Relaxed structures from a DFT study of interstitial H near the interface of Si2N2O on Si(001)

They can include metastable forms and reference structures, such as a clean host or a free molecule. Learned potentials proposed many of the starting structures, and made any amorphous part.

A periodic cell (H9N50O25Si161, charge +1), relaxed in r2SCAN:
245
Lattice="11.5491 0 0 0 11.5491 0 -0.0578 0.2343 28.0609" pbc="T T T"
O 7.339 7.62 0.102
N 11.299 0.209 0.159
Si 6.664 11.448 0.533
Si 4.123 2.976 0.551
Si 9.489 3.95 0.808
Si 9.697 0.087 0.943
Si 1.352 0.243 0.857
Si 1.333 7.798 0.888
Si 5.888 7.788 0.869
Si 10.462 7.855 0.993
Si 2.228 4.238 1.115
H 5.82 4.763 1.534
Si 6.246 1.65 2.036
N 4.657 2.211 2.051
Si 9.645 5.938 2.125
Si 1.874 9.809 2.07
Si 5.956 9.775 2.123
Si 9.504 2.062 2.243
Si 1.622 2.181 2.232
Si 5.745 5.997 2.349
Si 9.758 9.712 2.27
Si 1.878 6.093 2.417
Si 3.888 9.859 3.381
Si 3.605 2.138 3.482
Si 7.745 5.976 3.569
Si 7.795 9.681 3.585
Si 0.086 9.792 3.646
Si 7.717 2.033 3.738
Si 11.368 2.126 3.662
Si 11.466 5.874 3.661
Si 3.831 6.044 3.68
Si 3.858 0.195 4.823
Si 3.799 4.028 4.898
Si 7.664 4.047 4.947
Si 3.886 7.998 4.927
Si 0.009 0.17 4.974
Si 11.472 4 5.038
Si 7.731 7.826 5.014
Si 11.534 7.845 4.979
Si 7.737 11.589 4.985
Si 5.755 0.141 6.258
Si 1.964 0.173 6.271
Si 1.906 3.983 6.296
Si 5.721 4.01 6.268
Si 1.946 7.87 6.292
Si 5.775 7.881 6.331
Si 9.646 0.118 6.353
Si 9.555 3.991 6.357
Si 9.639 7.848 6.38
Si 5.764 2.077 7.621
Si 1.935 5.908 7.632
Si 1.925 9.794 7.65
Si 1.933 2.072 7.658
Si 9.594 2.057 7.689
Si 5.735 5.91 7.657
Si 9.597 5.899 7.713
Si 5.763 9.804 7.68
Si 9.618 9.768 7.735
Si -0.004 2.057 9.011
Si 3.852 2.077 9.005
Si 7.662 2.059 9.025
Si 0.017 5.86 9.006
Si 3.822 5.868 9.027
Si 7.654 5.883 9.04
Si 0.022 9.765 9.045
Si 3.837 9.779 9.035
Si 7.669 9.794 9.063
Si 0.018 7.782 10.332
Si 3.828 7.806 10.336
Si 0 0.154 10.386
Si 3.842 0.181 10.381
Si 7.663 0.174 10.425
Si 7.666 3.949 10.425
Si 0.006 3.95 10.412
Si 3.823 3.953 10.428
Si 7.653 7.821 10.357
Si 9.621 7.772 11.636
Si 9.622 0.145 11.736
Si 1.924 0.206 11.742
Si 1.925 7.795 11.702
Si 5.726 7.764 11.706
Si 5.731 0.167 11.786
Si 1.902 3.933 11.827
Si 5.738 3.915 11.802
Si 9.62 3.929 11.771
Si 5.694 9.707 12.988
Si 9.628 9.688 12.951
Si 1.91 9.774 12.959
Si 1.928 5.905 13.119
Si 5.754 5.85 13.115
Si 9.581 5.896 13.058
Si 9.663 2.013 13.186
Si 1.895 2.029 13.275
Si 5.722 2.041 13.267
Si 7.667 9.553 14.198
Si 3.773 9.714 14.344
Si 0.004 9.841 14.282
Si 11.498 6.009 14.39
Si 7.738 1.955 14.53
Si 3.857 5.823 14.507
Si 7.684 5.793 14.468
Si 3.79 2.001 14.717
Si -0.028 2.054 14.699
Si 7.657 11.375 15.581
Si 3.776 7.816 15.725
Si 7.597 7.761 15.731
Si -0.016 8.009 15.668
Si 0.003 4.2 15.845
Si 7.821 3.9 15.902
Si 3.788 11.45 15.916
Si 11.438 11.499 15.944
Si 3.806 4.019 16.074
Si 9.558 8.221 16.901
Si 5.842 10.686 16.87
Si 1.854 7.863 17.089
Si 5.648 8.173 17.069
Si 5.885 3.677 17.208
Si 9.36 11.114 17.152
Si 9.739 4.415 17.316
Si 1.804 4.638 17.319
Si 1.817 11.091 17.268
O 9.273 1.017 17.96
N 1.695 6.294 18.024
N 1.897 9.435 17.999
N 9.103 9.587 18.049
N 6.059 2.19 18.238
H 10.089 3.346 18.275
Si 9.768 6.569 18.447
O 5.313 7.268 18.444
O 1.512 3.486 18.474
N 1.915 0.634 18.62
N 6.291 4.692 18.612
Si 6.137 0.485 18.689
N 8.257 7.137 19.078
Si 8.83 1.454 19.444
Si 1.726 2.189 19.412
Si 5.486 5.966 19.427
Si 6.623 3.256 19.479
Si 8.301 8.831 19.467
N 11.025 7.028 19.622
N 4.845 11.174 19.56
Si 3.312 0.318 19.705
Si 1.118 6.532 19.676
Si 1.669 9.431 19.709
N 7.487 0.459 19.827
N 8.224 3.008 19.929
H 7.911 6.655 19.903
O 6.813 9.346 19.934
N 3.368 2.024 19.97
N 4.091 5.117 19.993
O 0.099 9.628 20.092
N 2.119 7.877 20.344
O 10.106 1.158 20.399
N 2.552 10.602 20.629
Si 4.108 3.394 20.653
Si 10.845 8.357 20.725
Si 5.486 9.962 20.713
O 5.704 3.112 20.827
N 1.33 5.288 20.778
O 6.251 6.433 20.85
N 0.794 2.478 20.913
N 9.229 8.765 20.931
Si 2.986 5.446 21.244
Si 7.469 0.302 21.537
Si 10.824 2.065 21.537
N 4.73 8.549 21.464
Si 8.407 3.251 21.642
O 10.018 3.488 21.751
Si 1.322 3.878 21.787
Si 3.072 8.086 21.823
N 3.047 3.85 21.877
N 6.001 11.097 21.926
H 7.668 4.42 22.1
Si 5.906 7.391 22.146
O 11.493 8.054 22.189
Si 2.405 10.731 22.302
N 8.672 10.941 22.308
N 8.009 1.744 22.431
N 3.052 6.538 22.533
Si 8.678 9.257 22.468
N 7.215 8.353 22.792
O 1.044 11.392 22.809
O 3.59 11.621 22.88
N 2.523 9.197 22.987
N 10.716 1.409 23.15
Si 5.155 0.268 23.185
H 5.956 2.542 23.196
Si 9.12 0.702 23.336
N 5.118 1.987 23.284
N 0.757 4.251 23.422
N 5.363 6.327 23.529
Si 0.753 1.068 23.825
Si 11.068 7.993 23.751
H 6.939 8.544 23.755
N 2.098 2.132 23.885
N 9.755 9.116 23.889
O 7.828 5.805 24.047
Si 3.75 5.91 24.006
N 10.438 6.447 24.008
Si 3.779 2.529 24.161
Si 11.258 5.042 24.433
N 3.453 4.247 24.459
Si 2.127 9.291 24.643
Si 1.828 3.668 24.704
N 5.613 11.303 24.738
Si 6.414 5.958 24.788
N 0.858 8.088 24.845
Si 9.146 5.88 24.924
N 8.59 11.586 24.863
H 5.68 10.33 24.994
H 1.609 10.589 24.952
N 9.842 4.317 25.115
Si 9.256 10.048 25.241
O 0.516 0.71 25.392
N 3.225 6.725 25.449
O 6.237 4.634 25.716
O 3.397 9.272 25.728
N 4.034 1.808 25.754
N 0.76 5.366 25.837
O 6.409 7.274 25.763
Si 1.523 6.883 25.882
Si 5.457 0.913 25.968
N 6.868 1.962 26.11
O 8.106 9.242 26.073
Si 8.28 0.989 26.291
O 8.857 6.691 26.307
O 10.451 10.474 26.263
N 9.794 1.759 26.369
N 1.609 3.063 26.36
Si 10.973 0.474 26.523
Si 9.712 3.436 26.549
Si 7.693 7.788 26.609
Si 3.524 7.938 26.656
Si 6.737 3.539 26.833
Si 2.868 2.024 26.979
Si 0.847 4.296 27.284
N 1.961 7.626 27.396
O 5.474 11.658 27.413
N 8.295 3.879 27.496
O 2.295 0.622 27.618
H 9.975 8.236 27.652
N 10.785 4.01 27.768
O 4.666 8.051 27.775
N 8.211 11.743 27.89
O 5.564 3.536 27.968

A periodic cell (H9N50O25Si161, charge -1), relaxed in r2SCAN:
245
Lattice="11.5491 0 0 0 11.5491 0 -0.0578 0.2343 28.0609" pbc="T T T"
O 7.331 7.593 0.097
N 11.278 0.225 0.164
Si 4.096 3.032 0.524
Si 6.659 0.015 0.652
Si 9.421 3.916 0.811
Si 1.335 0.252 0.861
Si 1.315 7.791 0.904
Si 5.885 7.755 0.897
Si 9.674 0.103 0.966
Si 10.44 7.844 1.016
Si 2.188 4.242 1.106
H 5.846 4.651 1.621
Si 6.472 2.036 1.822
N 4.725 2.26 1.96
Si 9.619 5.91 2.127
Si 1.87 9.807 2.073
Si 5.953 9.765 2.082
Si 1.653 2.175 2.237
Si 9.489 2.06 2.272
Si 5.745 5.941 2.339
Si 9.742 9.714 2.283
Si 1.868 6.084 2.426
Si 3.705 2.116 3.369
Si 3.912 9.832 3.357
Si 11.385 2.09 3.639
Si 7.734 5.945 3.582
Si 7.768 9.684 3.591
Si 0.08 9.778 3.648
Si 7.681 1.975 3.716
Si 11.452 5.852 3.659
Si 3.836 6.017 3.677
Si 3.902 0.189 4.769
Si 3.832 3.978 4.864
Si 7.705 3.985 4.923
Si 3.89 7.98 4.914
Si 7.759 0.045 5.007
Si 0.025 0.154 4.981
Si 11.489 3.963 5.024
Si 7.734 7.815 5.001
Si 11.535 7.826 4.978
Si 2.005 0.157 6.237
Si 5.756 3.989 6.244
Si 5.769 0.117 6.25
Si 1.934 3.956 6.267
Si 1.956 7.849 6.284
Si 5.78 7.863 6.322
Si 9.664 0.083 6.365
Si 9.573 3.969 6.352
Si 9.639 7.833 6.377
Si 1.95 2.05 7.639
Si 5.777 2.061 7.606
Si 1.951 5.881 7.615
Si 5.749 5.886 7.64
Si 1.949 9.782 7.635
Si 9.614 2.035 7.683
Si 9.616 5.878 7.704
Si 9.646 9.746 7.743
Si 5.767 9.787 7.671
Si 0.015 2.037 9.001
Si 7.674 2.043 9.012
Si 3.866 2.063 8.995
Si 0.035 5.845 8.998
Si 3.836 5.852 9.015
Si 7.667 5.868 9.028
Si 0.049 9.744 9.044
Si 3.849 9.759 9.035
Si 7.681 9.778 9.053
Si 0.043 7.765 10.332
Si 3.839 7.787 10.334
Si 7.666 7.807 10.35
Si 0.016 0.138 10.381
Si 3.852 0.168 10.375
Si 7.674 0.161 10.417
Si 0.02 3.934 10.403
Si 3.833 3.939 10.421
Si 7.678 3.935 10.416
Si 9.637 7.762 11.628
Si 9.634 0.134 11.73
Si 1.936 0.195 11.741
Si 1.942 7.78 11.709
Si 5.739 7.751 11.702
Si 5.741 0.157 11.78
Si 1.913 3.924 11.825
Si 5.749 3.906 11.796
Si 9.632 3.918 11.763
Si 9.638 9.679 12.948
Si 5.702 9.697 12.985
Si 1.919 9.765 12.961
Si 5.763 5.84 13.115
Si 1.939 5.894 13.125
Si 9.593 5.887 13.053
Si 9.671 2.005 13.183
Si 1.902 2.022 13.274
Si 5.731 2.034 13.263
Si 7.675 9.549 14.198
Si 3.782 9.71 14.345
Si 0.011 9.837 14.285
Si 11.506 6.006 14.394
Si 7.745 1.951 14.529
Si 3.866 5.818 14.511
Si 7.694 5.788 14.467
Si 3.798 1.998 14.717
Si -0.022 2.052 14.701
Si 7.66 11.371 15.583
Si 3.779 7.814 15.728
Si 7.602 7.757 15.732
Si -0.014 8.008 15.675
Si 7.825 3.897 15.905
Si 0.005 4.2 15.853
Si 3.794 11.449 15.918
Si 11.443 11.498 15.95
Si 3.809 4.018 16.079
Si 9.558 8.223 16.909
Si 5.846 10.687 16.879
Si 1.857 7.866 17.095
Si 5.652 8.173 17.069
Si 5.886 3.677 17.211
Si 9.36 11.116 17.157
Si 9.741 4.42 17.325
Si 1.806 4.643 17.327
Si 1.824 11.096 17.273
O 9.261 1.016 17.971
N 1.692 6.3 18.034
N 1.906 9.44 18.005
N 9.098 9.591 18.055
N 6.056 2.191 18.244
H 10.089 3.354 18.288
O 5.313 7.267 18.443
O 1.516 3.489 18.479
Si 9.766 6.579 18.46
N 1.918 0.64 18.626
N 6.29 4.695 18.614
Si 6.133 0.487 18.702
N 8.255 7.147 19.09
Si 1.724 2.194 19.423
Si 5.484 5.968 19.431
Si 8.823 1.455 19.457
Si 6.62 3.259 19.483
Si 8.296 8.842 19.479
N 11.02 7.04 19.637
N 4.841 11.181 19.573
Si 3.308 0.323 19.721
Si 1.112 6.541 19.687
Si 1.667 9.44 19.715
N 7.477 0.466 19.844
N 8.22 3.011 19.934
H 7.904 6.666 19.914
O 6.807 9.357 19.945
N 3.367 2.028 19.981
N 4.091 5.121 20.001
O 0.092 9.641 20.074
O 10.104 1.161 20.403
N 2.109 7.888 20.354
N 2.541 10.61 20.642
Si 4.107 3.396 20.672
Si 10.842 8.379 20.733
Si 5.482 9.975 20.734
O 5.704 3.118 20.83
N 1.325 5.291 20.778
O 6.251 6.447 20.845
N 0.787 2.482 20.915
N 9.226 8.784 20.938
Si 2.979 5.452 21.249
Si 10.817 2.067 21.548
N 4.719 8.556 21.46
Si 7.457 0.317 21.559
Si 8.4 3.258 21.652
O 10.011 3.492 21.747
Si 1.317 3.88 21.798
Si 3.063 8.094 21.837
N 3.04 3.859 21.879
N 5.99 11.11 21.95
H 7.667 4.434 22.098
Si 5.897 7.405 22.144
O 11.497 8.108 22.197
Si 2.398 10.74 22.321
N 8.667 10.96 22.317
N 7.999 1.758 22.443
N 3.04 6.543 22.536
Si 8.673 9.276 22.48
N 7.196 8.386 22.781
O 1.034 11.399 22.818
O 3.583 11.642 22.871
N 2.532 9.208 23.005
Si 5.142 0.288 23.217
N 10.704 1.415 23.155
N 5.089 2.009 23.277
H 5.946 2.542 23.328
Si 9.104 0.716 23.364
N 0.747 4.258 23.413
N 5.354 6.34 23.508
Si 0.74 1.076 23.843
Si 11.068 8.025 23.762
H 6.94 8.54 23.756
N 2.077 2.147 23.888
N 9.74 9.132 23.901
Si 3.746 5.914 24.015
O 7.85 5.914 23.973
N 10.454 6.472 23.986
Si 3.757 2.526 24.192
Si 11.25 5.056 24.418
N 3.439 4.253 24.463
Si 1.807 3.688 24.724
Si 6.437 5.966 24.739
Si 2.136 9.302 24.669
N 5.587 11.323 24.77
Si 9.146 5.916 24.89
N 0.855 8.111 24.857
N 8.551 11.601 24.876
H 5.86 10.378 24.985
H 1.633 10.612 24.956
N 9.819 4.344 25.073
Si 9.223 10.066 25.259
O 0.489 0.704 25.396
N 3.215 6.737 25.444
O 6.325 4.588 25.562
N 4 1.788 25.761
N 0.761 5.361 25.813
O 6.398 7.248 25.756
O 3.39 9.271 25.76
Si 1.516 6.886 25.886
Si 5.432 0.914 26.035
N 6.834 1.973 26.135
O 8.062 9.243 26.057
Si 8.25 1.006 26.335
N 9.768 1.785 26.345
O 8.861 6.72 26.273
O 10.422 10.491 26.267
N 1.577 3.064 26.361
Si 10.942 0.498 26.538
Si 9.671 3.47 26.522
Si 7.674 7.783 26.608
Si 3.517 7.927 26.68
Si 6.692 3.57 26.817
Si 2.842 2.031 27.001
Si 0.802 4.295 27.293
N 8.261 3.929 27.449
N 1.947 7.613 27.403
O 5.469 11.711 27.488
O 2.264 0.616 27.607
O 5.365 3.775 27.737
N 10.735 4.035 27.742
H 9.962 8.232 27.67
O 4.664 8.015 27.785
N 8.204 11.753 27.907

A periodic cell (H9N50O25Si161, net moment 1 μB), relaxed in HSE06:
245
Lattice="11.5491 0 0 0 11.5491 0 -0.0578 0.2343 28.0609" pbc="T T T"
O 7.326 7.596 0.089
N 11.289 0.215 0.158
Si 4.113 3.011 0.549
Si 6.661 11.493 0.593
Si 9.473 3.934 0.817
Si 9.688 0.099 0.949
Si 1.342 0.249 0.856
Si 5.882 7.749 0.877
Si 1.324 7.789 0.898
Si 10.453 7.849 1.022
Si 2.208 4.236 1.116
H 5.835 4.674 1.621
Si 6.372 1.841 1.928
N 4.694 2.238 2.008
Si 9.639 5.924 2.141
Si 1.87 9.807 2.07
Si 5.959 9.751 2.087
Si 1.646 2.174 2.236
Si 9.512 2.058 2.266
Si 9.752 9.72 2.281
Si 5.75 5.956 2.352
Si 1.876 6.087 2.426
Si 3.662 2.123 3.419
Si 3.905 9.844 3.361
Si 7.744 5.969 3.586
Si 7.779 9.69 3.586
Si 0.086 9.787 3.648
Si 7.719 2.016 3.735
Si 11.39 2.109 3.655
Si 11.465 5.863 3.668
Si 3.837 6.028 3.685
Si 3.885 0.19 4.791
Si 3.817 3.998 4.882
Si 7.694 4.025 4.941
Si 3.889 7.992 4.917
Si 7.749 0.054 4.991
Si 0.019 0.163 4.98
Si 11.488 3.981 5.037
Si 7.736 7.832 5.01
Si 11.536 7.838 4.98
Si 5.764 0.131 6.252
Si 1.989 0.167 6.251
Si 1.926 3.97 6.285
Si 5.742 4 6.255
Si 1.953 7.862 6.286
Si 5.778 7.875 6.325
Si 9.655 0.1 6.358
Si 9.57 3.983 6.36
Si 9.642 7.843 6.381
Si 1.944 2.061 7.649
Si 5.771 2.07 7.613
Si 1.946 5.897 7.623
Si 5.744 5.9 7.647
Si 1.938 9.791 7.64
Si 9.605 2.046 7.687
Si 9.61 5.892 7.712
Si 5.766 9.799 7.674
Si 9.633 9.759 7.742
Si 0.007 2.048 9.005
Si 3.86 2.072 9
Si 7.668 2.052 9.019
Si 0.029 5.855 9.002
Si 3.831 5.863 9.021
Si 7.661 5.877 9.034
Si 0.038 9.758 9.044
Si 3.843 9.773 9.033
Si 7.675 9.788 9.058
Si 0.032 7.776 10.331
Si 3.833 7.801 10.332
Si 0.008 0.148 10.384
Si 3.847 0.177 10.377
Si 7.667 0.169 10.422
Si 0.014 3.943 10.406
Si 3.827 3.948 10.424
Si 7.671 3.943 10.42
Si 7.658 7.816 10.352
Si 9.629 7.768 11.63
Si 9.627 0.141 11.732
Si 1.93 0.203 11.741
Si 1.934 7.79 11.705
Si 5.731 7.763 11.701
Si 5.735 0.165 11.783
Si 1.907 3.929 11.826
Si 5.742 3.913 11.797
Si 9.626 3.924 11.765
Si 9.633 9.684 12.949
Si 5.696 9.705 12.987
Si 1.914 9.771 12.959
Si 1.931 5.901 13.12
Si 5.754 5.851 13.11
Si 9.586 5.893 13.053
Si 9.666 2.01 13.183
Si 1.896 2.026 13.274
Si 5.723 2.039 13.263
Si 7.67 9.555 14.195
Si 3.775 9.711 14.345
Si 0.007 9.84 14.282
Si 11.5 6.01 14.392
Si 7.739 1.956 14.526
Si 3.859 5.822 14.506
Si 7.683 5.797 14.46
Si 3.791 1.997 14.715
Si -0.028 2.051 14.699
Si 7.654 11.375 15.58
Si 3.771 7.815 15.727
Si 7.597 7.764 15.727
Si -0.019 8.011 15.672
Si -0.001 4.201 15.847
Si 7.813 3.906 15.895
Si 3.787 11.446 15.917
Si 11.438 11.496 15.948
Si 3.803 4.018 16.071
Si 9.552 8.231 16.905
Si 5.841 10.681 16.874
Si 1.85 7.862 17.096
Si 5.649 8.168 17.064
Si 5.881 3.67 17.211
Si 9.355 11.116 17.152
Si 9.727 4.43 17.305
Si 1.8 4.638 17.323
Si 1.82 11.088 17.278
O 9.265 1.009 17.972
N 1.689 6.294 18.029
N 1.899 9.434 18.006
N 9.098 9.593 18.046
N 6.056 2.186 18.238
H 10.052 3.359 18.268
Si 9.766 6.583 18.45
O 5.319 7.252 18.429
O 1.517 3.476 18.468
N 1.922 0.631 18.629
N 6.285 4.682 18.612
Si 6.133 0.483 18.697
N 8.258 7.151 19.079
Si 1.727 2.19 19.421
Si 5.483 5.959 19.424
Si 8.822 1.45 19.453
Si 6.617 3.248 19.481
Si 8.301 8.844 19.468
N 11.021 7.031 19.627
N 4.843 11.177 19.566
Si 3.31 0.316 19.716
Si 1.113 6.534 19.682
Si 1.671 9.43 19.715
N 7.475 0.463 19.838
N 8.22 3.005 19.929
H 7.895 6.67 19.896
O 6.813 9.36 19.935
N 3.365 2.022 19.98
N 4.091 5.111 19.995
O 0.102 9.627 20.089
N 2.115 7.876 20.348
O 10.1 1.16 20.402
N 2.555 10.597 20.641
Si 4.106 3.394 20.66
Si 10.843 8.363 20.727
Si 5.489 9.973 20.724
O 5.7 3.11 20.826
N 1.33 5.286 20.778
O 6.245 6.439 20.839
N 0.788 2.482 20.913
N 9.23 8.782 20.928
Si 2.982 5.449 21.241
Si 7.462 0.309 21.549
Si 10.818 2.064 21.541
N 4.727 8.556 21.457
Si 8.403 3.245 21.643
O 10.011 3.484 21.746
Si 1.321 3.875 21.797
Si 3.073 8.092 21.823
N 3.044 3.855 21.877
N 5.993 11.107 21.941
H 7.666 4.415 22.1
Si 5.898 7.397 22.137
O 11.481 8.071 22.193
Si 2.407 10.731 22.317
N 8.664 10.948 22.317
N 8.008 1.745 22.435
N 3.061 6.541 22.525
Si 8.674 9.264 22.47
N 7.204 8.367 22.774
O 1.051 11.402 22.814
O 3.591 11.621 22.888
N 2.526 9.195 22.995
N 10.712 1.406 23.147
Si 5.15 0.28 23.208
Si 9.114 0.706 23.348
N 5.101 1.997 23.286
H 5.948 2.542 23.256
N 0.748 4.252 23.421
N 5.362 6.336 23.516
H 6.933 8.545 23.739
Si 0.749 1.075 23.832
Si 11.061 8.005 23.757
N 2.086 2.147 23.889
N 9.742 9.122 23.892
Si 3.751 5.914 24.005
O 7.845 5.86 24.004
N 10.447 6.457 24.011
Si 3.766 2.53 24.18
Si 11.253 5.045 24.433
N 3.445 4.254 24.456
Si 1.819 3.686 24.718
Si 2.127 9.285 24.654
Si 6.434 5.972 24.759
N 0.851 8.094 24.848
N 5.608 11.326 24.761
Si 9.144 5.896 24.912
H 1.612 10.591 24.942
N 8.577 11.602 24.873
H 5.723 10.359 25.014
N 9.831 4.333 25.108
Si 9.239 10.062 25.247
O 0.499 0.706 25.389
N 3.213 6.735 25.437
O 6.301 4.63 25.648
O 6.411 7.278 25.74
O 3.381 9.266 25.749
N 4.02 1.812 25.763
N 0.77 5.353 25.822
Si 1.517 6.881 25.878
Si 5.45 0.93 26.004
N 6.857 1.978 26.132
O 8.096 9.244 26.071
Si 8.267 1.001 26.321
O 8.852 6.704 26.29
O 10.436 10.486 26.26
N 9.783 1.774 26.363
N 1.599 3.067 26.361
Si 10.956 0.487 26.527
Si 9.692 3.453 26.548
Si 7.684 7.789 26.603
Si 3.511 7.925 26.668
Si 6.72 3.565 26.832
Si 2.859 2.037 26.997
Si 0.831 4.293 27.289
N 1.947 7.61 27.398
O 5.479 11.694 27.447
N 8.284 3.899 27.494
O 2.279 0.629 27.615
H 9.965 8.217 27.681
N 10.767 4.024 27.76
O 4.656 8.008 27.778
O 5.459 3.68 27.85
N 8.21 11.751 27.903

A periodic cell (H9N50O25Si161, charge -1), relaxed in HSE06:
245
Lattice="11.5491 0 0 0 11.5491 0 -0.0578 0.2343 28.0609" pbc="T T T"
O 7.346 7.501 0.089
N 11.32 0.229 0.173
N 3.484 3.329 0.378
Si 6.535 11.506 0.681
Si 9.191 3.948 0.763
Si 1.369 0.33 0.906
Si 5.104 3.696 0.912
Si 5.891 7.631 0.866
Si 1.362 7.757 0.922
Si 9.697 0.124 0.998
Si 10.486 7.804 1.042
Si 2.054 4.015 1.147
H 7.77 4.097 1.439
Si 1.896 9.804 2.05
Si 5.831 1.827 2.118
Si 9.695 5.851 2.114
Si 5.971 9.651 2.103
Si 9.556 2.096 2.241
Si 5.638 5.7 2.181
Si 9.76 9.692 2.259
Si 1.677 2.082 2.428
Si 1.941 5.977 2.376
Si 7.693 5.835 3.439
Si 3.905 9.763 3.383
Si 3.821 1.915 3.485
Si 7.658 1.99 3.585
Si 11.509 5.807 3.632
Si 7.793 9.622 3.584
Si 0.095 9.757 3.629
Si 3.863 5.934 3.672
Si 11.363 2.042 3.75
Si 3.839 0.05 4.892
Si 7.704 0.043 4.915
Si 3.849 3.888 4.862
Si 7.687 3.949 4.881
Si 7.698 7.704 4.925
Si 0.006 7.783 4.944
Si 3.882 7.897 4.914
Si 11.525 0.086 5.025
Si 11.496 3.954 5.053
Si 5.762 3.943 6.241
Si 1.938 0.077 6.306
Si 5.767 0.065 6.263
Si 9.585 0.052 6.34
Si 1.946 3.901 6.271
Si 9.552 3.945 6.332
Si 1.946 7.801 6.286
Si 5.782 7.813 6.305
Si 9.617 7.763 6.31
Si 5.771 2.019 7.609
Si 1.951 5.833 7.614
Si 5.744 5.846 7.635
Si 1.937 2.006 7.656
Si 9.59 2.006 7.666
Si 9.596 5.846 7.692
Si 1.917 9.709 7.671
Si 5.769 9.731 7.673
Si 9.588 9.686 7.696
Si -0.01 2.009 8.996
Si 3.86 2.032 8.999
Si 7.665 2.014 9.016
Si 0.02 5.806 8.983
Si 3.834 5.824 9.017
Si 7.657 5.84 9.029
Si -0.007 9.699 9.028
Si 3.842 9.727 9.035
Si 7.666 9.729 9.061
Si 0.013 7.727 10.325
Si 3.833 7.761 10.337
Si -0.009 0.104 10.367
Si 3.846 0.138 10.376
Si 7.666 0.128 10.413
Si 0.003 3.906 10.401
Si 3.825 3.913 10.422
Si 7.668 3.909 10.416
Si 7.65 7.771 10.363
Si 9.62 7.734 11.639
Si 9.621 0.114 11.731
Si 1.919 0.174 11.729
Si 5.727 7.734 11.714
Si 1.924 7.765 11.698
Si 5.735 0.138 11.781
Si 1.9 3.905 11.82
Si 5.741 3.889 11.798
Si 9.619 3.9 11.767
Si 1.91 9.749 12.957
Si 5.699 9.684 12.993
Si 9.631 9.662 12.95
Si 5.751 5.825 13.12
Si 1.926 5.879 13.12
Si 9.579 5.866 13.062
Si 9.661 1.988 13.183
Si 1.893 2.004 13.268
Si 5.724 2.019 13.263
Si 7.673 9.551 14.208
Si 3.775 9.704 14.345
Si 0.005 9.833 14.284
Si 11.496 6 14.394
Si 7.737 1.948 14.533
Si 3.854 5.809 14.514
Si 7.68 5.787 14.472
Si -0.03 2.045 14.698
Si 3.791 1.991 14.714
Si 7.658 11.373 15.599
Si 3.774 7.811 15.727
Si 7.601 7.76 15.735
Si -0.022 8.006 15.673
Si 7.816 3.9 15.906
Si -0.002 4.198 15.854
Si 3.796 11.444 15.917
Si 11.439 11.497 15.949
Si 3.806 4.01 16.088
Si 9.554 8.234 16.917
Si 5.846 10.692 16.902
Si 1.851 7.87 17.092
Si 5.653 8.178 17.064
Si 5.893 3.671 17.234
Si 9.363 11.125 17.172
Si 9.728 4.436 17.318
Si 1.796 4.648 17.333
Si 1.829 11.107 17.271
O 9.283 1.005 18.014
N 1.684 6.308 18.034
N 1.904 9.448 17.988
N 9.1 9.599 18.055
N 6.081 2.195 18.264
H 10.05 3.364 18.28
O 5.326 7.257 18.423
O 1.497 3.497 18.483
Si 9.769 6.595 18.469
N 1.936 0.66 18.615
N 6.305 4.689 18.63
Si 6.15 0.499 18.734
N 8.261 7.169 19.093
Si 1.729 2.21 19.429
Si 5.501 5.976 19.428
Si 8.844 1.458 19.497
Si 6.64 3.259 19.51
Si 8.301 8.862 19.484
N 4.853 11.215 19.609
Si 3.312 0.343 19.726
Si 1.115 6.554 19.692
N 11.019 7.043 19.651
Si 1.654 9.453 19.693
N 7.487 0.486 19.883
H 7.902 6.69 19.912
O 6.817 9.401 19.937
N 3.371 2.054 19.971
N 8.241 3.017 19.967
N 4.11 5.133 20.003
O 0.077 9.648 20.032
N 2.104 7.909 20.345
O 10.121 1.172 20.447
N 2.517 10.624 20.616
Si 4.119 3.415 20.67
Si 10.845 8.399 20.729
O 5.709 3.118 20.845
N 1.346 5.304 20.78
O 6.264 6.484 20.828
Si 5.513 10.022 20.761
N 0.807 2.49 20.938
N 9.229 8.799 20.944
Si 2.997 5.474 21.248
N 4.725 8.599 21.435
Si 7.483 0.345 21.602
Si 10.843 2.069 21.596
Si 8.431 3.263 21.684
O 10.04 3.494 21.777
Si 1.346 3.893 21.801
Si 3.075 8.136 21.812
N 3.063 3.882 21.885
N 6.013 11.151 21.999
H 7.693 4.44 22.119
Si 5.901 7.457 22.11
O -0.034 8.19 22.194
Si 2.408 10.781 22.293
N 8.702 10.984 22.339
N 8.034 1.773 22.489
N 3.055 6.587 22.515
Si 8.681 9.301 22.487
O 3.596 0.195 22.708
N 7.166 8.477 22.744
O 1.07 11.44 22.851
N 2.585 9.26 22.997
Si 5.107 0.338 23.231
N 10.742 1.423 23.212
Si 9.13 0.719 23.414
N 5.132 2.046 23.401
N 0.796 4.264 23.424
H 6.007 2.544 23.476
N 5.369 6.404 23.463
H 6.793 8.801 23.636
Si 11.084 8.072 23.756
Si 0.798 1.097 23.905
O 7.931 6.035 23.878
N 10.512 6.503 23.944
N 9.73 9.138 23.914
N 2.16 2.156 23.981
Si 3.764 5.979 23.997
Si 3.827 2.615 24.322
Si 11.302 5.099 24.403
N 3.461 4.329 24.463
Si 6.505 5.955 24.608
Si 1.847 3.722 24.728
Si 2.173 9.343 24.656
Si 9.199 5.928 24.834
N 5.355 11.343 24.819
N 0.867 8.194 24.85
H 1.733 10.676 24.941
N 8.512 11.575 24.904
N 9.877 4.35 24.997
H 5.119 10.407 25.117
O 6.451 4.443 25.17
Si 9.191 10.044 25.283
N 3.205 6.808 25.403
O 0.543 0.691 25.452
N 0.72 5.469 25.83
O 6.433 7.085 25.782
O 3.422 9.306 25.762
Si 1.511 6.956 25.874
N 4.09 2.068 25.98
Si 5.382 0.961 26.076
N 6.825 1.927 26.108
O 8.057 9.186 26.082
O 8.918 6.7 26.235
N 9.783 1.745 26.321
O 10.386 10.495 26.295
Si 8.243 0.997 26.373
N 1.586 3.212 26.377
Si 9.747 3.452 26.453
Si 6.82 3.6 26.536
Si 10.955 0.483 26.552
Si 7.694 7.703 26.597
Si 3.531 7.948 26.665
Si 2.914 2.43 27.171
N 8.314 3.888 27.235
Si 0.708 4.384 27.295
N 1.972 7.648 27.395
O 5.731 4.184 27.537
O 5.434 11.661 27.473
N 10.686 4.043 27.726
O 4.698 8.02 27.743
H 10.021 8.163 27.689
O 2.403 1 27.813
N 8.131 0.312 28.012
